DFT results

an optimally tuned hybrid (PBE-based, with a spin-orbit correction) run on tetragonal MgHgSi2P4 in #82 finished: calculated E_g,dir − E_g,fund (OT hybrid functional) = 0.03 eV
HSE run on tetragonal YAgTe2 in #113 finished: calculated lowest direct bandgap = 1.48 eV
phonons alone in r2SCAN, at 300 K run on rhombohedral La5Zr3N8 in #166 finished: electron MFP at 300 K (r²SCAN, incl. SOC correction if any) = 4.8 nm, ρ_ph(300 K) = 38.35 μΩ cm
r²SCAN run on trigonal Li2BaMg(PO4)2 in #147 finished: ΔE_f = -2.9 eV/atom
r²SCAN run on (301) orthorhombic Cu2MnTe3 surface in #44 finished: surface energy = 0.2 J m-2
r2SCAN+U, with HSE06's ε∞ run on monoclinic Mg2NiTa2O8 in #15 finished: ε_s = 13
r²SCAN run on orthorhombic ZrTaSi in #62 finished: modulus of elasticity in shear = 100 GPa, E-modulus = 250 GPa
HSE run on monoclinic NaMn2(PO4)(P2O7) in #15 finished: calculated band gap = 3.0 eV